Computed values

Task: estimate the PBE result for tistarite (titanium sesquioxide) (+2% (10-10) biaxial strain, out-of-plane dimension fixed).
Answer: strain energy 11.49 meV/atom and ⟨σ∥⟩ (tension positive) 8.727 GPa